1. cubic WSi (P2$_{1}$3): r2SCAN shear modulus G 141 GPa, Young's modulus E 356 GPa
2. orthorhombic PdNb (Pnma): r2SCAN shear modulus G 69 GPa, Young's modulus E 184 GPa
3. tetragonal W$_{6}$Th$_{2}$BaSi$_{6}$C$_{3}$ (P4/mmm): r2SCAN shear modulus G 98 GPa, Young's modulus E 250 GPa
4. orthorhombic ZrSm$_{2}$S$_{5}$ (Pnma): r2SCAN shear modulus G 47 GPa, Young's modulus E 119 GPa
5. ErAuO2 (R-3m): r2SCAN shear modulus G 30 GPa, Young's modulus E 84 GPa
6. Li2Ni2B (Pbam): r2SCAN shear modulus G 43 GPa, Young's modulus E 113 GPa
7. hexagonal Al$_{3}$Rh$_{2}$La (P6/mmm): r2SCAN shear modulus G 55 GPa, Young's modulus E 144 GPa
8. tetragonal Li$_{6}$SbAs (I4$_{1}$/amd): r2SCAN shear modulus G 30 GPa, Young's modulus E 71 GPa
9. hexagonal NbTa$_{2}$C$_{3}$ (P6$_{3}$/mmc): r2SCAN shear modulus G 191 GPa, Young's modulus E 480 GPa
10. olivine-type FeLiAsO$_{4}$: r2SCAN+U shear modulus G 44 GPa, Young's modulus E 114 GPa
11. monoclinic RbGe$_{4}$Nb$_{16}$Te$_{16}$ (C2/m): r2SCAN+rVV10 shear modulus G 16 GPa, Young's modulus E 40 GPa
12. rhombohedral GaAuO$_{2}$ (R-3m): r2SCAN shear modulus G 60 GPa, Young's modulus E 162 GPa